Computed values

compound  case  theory  remark  shortest Si–O bond length [Å]  longest Si–O bond [Å]  Si–N bond length to the adsorbate [Å]
dried amorphous SiO2, with strained, exposed Si and 1.4 free OH per nm²  surface Si atom (bonded to 3 O, and to N of the adsorbate; 1.4 Å below the adsorbate-free surface's top heavy atom) beside reacted SiH2(NEt2)2 (split into C4H12NSi (on O) and C4H10N (on Si)), coverage 0.69 per nm²  r2SCAN+rVV10  one small patch, and a learned potential made the glass; the surface is metastable, as it has a lower form; other products may be lower  1.63  1.65  1.68